HSE06 predicts that Cs3OBr (space group Pm-3m) has a calculated direct gap Eg^dir of 1.46 eV.
HSE06 gives CuMg₂InSe₄ (space group Cm) a calculated direct gap Eg^dir of 1.00 eV and a bandgap calculated with spin–orbit coupling (SOC) of 0.98 eV.
PBEsol+DMFT at 600 K with a fixed double counting, paramagnetic predicts that Ti2VIn (space group Fm-3m) (double counting: fixed, bands: pbesol, kelvin: 600) has a paramagnetic DMFT band gap of 0.0 eV, a correlation-induced mass enhancement calculated with DMFT of 1.76, a DMFT Sommerfeld coefficient per mole of formula units of 33.7 mJ/(mol K²), a maximum persistent local moment μ_loc (one Cartesian component, paramagnetic DMFT) of 1.14 Bohr magnetons and a largest DMFT instantaneous on-site magnetic moment (z component) of 2.10 Bohr magnetons.
r²SCAN predicts that ThMn₂Ge₂ (space group I4/mmm) has a largest atom-resolved magnetic moment of 3.60 Bohr magnetons, a saturation magnetization of 0.00 T, an abs((N_↑ − N_↓)/(N_↑ + N_↓)) at EF of 0.00 % and an energy by which FM order is favored over the best competing order of -135 meV per magnetic atom. Experimentally, ThMn2Ge2 (phase not stated) has an ordered moment of 1.8 μB (for Mn, 80 K, approximate, common to the compound series, neutron diffraction).
r2SCAN+U predicts that CaMnF₅ (space group C2/c) has a ΔHf of -3.41 eV atom⁻¹.
r²SCAN gives La₁₂Ni₆Zn (space group Im-3) a ΔHf of -0.23 eV atom⁻¹.
HSE06 gives Ba₂S₃ (space group I4₁md) a calculated VBM–CBM gap of 2.57 eV.
r²SCAN predicts that the (100) face of half-Heusler TiFeSb has a surface energy per unit area of 1.60 J/m^2.